Simulation summary

BaPdBi$_2$ (P4/nmm, tetragonal) by DFT-r2SCAN → total magnetic moment per atom 0.00 μB/atom
SrBrCl (P4/nmm, tetragonal) by DFT-r2SCAN → total magnetic moment per atom 0.00 μB/atom
NbI$_2$Cl$_3$ (C222$_1$, orthorhombic) by r2SCAN+rVV10 → total magnetic moment per atom 0.00 μB/atom
V$_2$O$_3$(SO$_4$)$_2$ (P2$_1$/c, monoclinic) by DFT-r2SCAN → total magnetic moment per atom 0.00 μB/atom
Ti$_3$As (Pm$\bar{3}$n, cubic) by DFT-PBEsol → total magnetic moment per atom 0.00 μB/atom
CuSn3S8 (P-3m1) by DFT-PBEsol (remark: the magnetic order is undecided) → total magnetic moment per atom 0.08 μB/atom
Cs2ZnGeCl6 (R3m) by r2SCAN+rVV10 → total magnetic moment per atom 0.00 μB/atom
Cs2AgGeCl5 (Ima2) by DFT-r2SCAN → total magnetic moment per atom 0.00 μB/atom